{"formula": "Rh substituting for one Ti atom at a depth of 4.5 Å in Ti(0001)", "xc": "rev-vdW-DF2", "remark": "magnetic, but relaxed without spin", "height of Rh relative to the top atomic plane of the clean surface [Å]": -4.55, "off-site displacement of Rh [Å]": 0.03, "d_min(Rh–Ti) [Å]": 2.72, "AIM atomic charge q_Rh [e]": -2.10, "Δr_max (host atoms) [Å]": 0.29}
{"formula": "one Rh dopant at a first-layer W lattice site of the W(100) slab", "xc": "rev-vdW-DF2", "remark": "a whole plane shifted sideways, so it may depend on the slab's size", "height of Rh relative to the top atomic plane of the clean surface [Å]": -0.10, "off-site displacement of Rh [Å]": 0.27, "d_min(Rh–W) [Å]": 2.64, "AIM atomic charge q_Rh [e]": -0.70, "Δr_max (host atoms) [Å]": 0.47}
{"formula": "single Rh-for-Ti substitution 1.3 Å under the terminating Al plane of Al3Ti(110)", "xc": "rev-vdW-DF2", "height of Rh relative to the top atomic plane of the clean surface [Å]": -1.49, "off-site displacement of Rh [Å]": 0.24, "d_min(Rh–Al) [Å]": 2.50, "AIM atomic charge q_Rh [e]": -2.12, "Δr_max (host atoms) [Å]": 0.08}
{"formula": "substitutional Rh on a top-layer Ti site of the Si/Ti-terminated C54 TiSi2(131) surface", "case": "lattice constants ordered a < b < c", "xc": "rev-vdW-DF2", "height of Rh relative to the top atomic plane of the clean surface [Å]": -0.42, "off-site displacement of Rh [Å]": 0.39, "d_min(Rh–Si) [Å]": 2.44, "d_min(Rh–Ti) [Å]": 2.84, "AIM atomic charge q_Rh [e]": -0.91, "Δr_max (host atoms) [Å]": 0.13}